Simulation summary

gas-phase silylation Mo(CH2CHCH2)Cp(CO)2 + Si2Cl6 → Mo(SiCl3)Cp(CO)2 + SiCl3CH2CHCH2 | r2SCAN-D4//ωB97X-D3(BJ) (remark: not checked against measurements) | activation enthalpy at 298 K (from separated reactants, singlet path) 188.0 kJ/mol